| formula | system | method | remark | initial-state Ti 2p core-level shift (CLS) in binding energy vs. pristine bulk, mean over 4 atoms 3.0 Å from the defect centre [eV] | initial-state Ti 2p core-level shift (CLS) in binding energy vs. pristine bulk, mean over 4 atoms 3.7 Å from the defect centre [eV] |
|---|---|---|---|---|---|
| anatase TiO2 | Al atom occupying a Ti lattice site (Al_Ti), charge -1 | r²SCAN | such values missed their lab check, which had only other elements | -0.12 | -0.17 |